* α-cristobalite SiO₂(101) with a single-silanol surface concentration of 4.9 × 10¹⁴ cm⁻², reaction Zn-O-H* + TiCl4 → Zn-O-TiCl3* + HCl (next cycle's ligand exchange; following O-H* + ZnMe2 → O-ZnMe* + CH4 and then O-ZnMe* + H2O → O-Zn(OH)* + CH4; the grafted Zn is bonded to one O and one OH of the surface), A_cell = 1.63 nm²: r2SCAN+rVV10 (remark: other bonds change too) H-Cl distance at the transition state (a bond that the reaction forms) 1.78 Å, Ti-O distance at the transition state (a bond that the reaction forms) 1.89 Å, O-H distance at the transition state (a bond that the reaction breaks) 1.05 Å, Ti-Cl distance at the transition state (a bond that the reaction breaks) 3.37 Å